Computed values

| formula | space group | case | functional | electronic DOS in a window of about ±0.4 eV centered on the Fermi energy [states/eV per atom] |
|---|---|---|---|---|
| Nb2WMoSi8 | Cmm2 | neutral W-on-Si antisite (next to 1 Mo, 4 Nb and 5 Si), 36-atom cell | r²SCAN | 0.267 |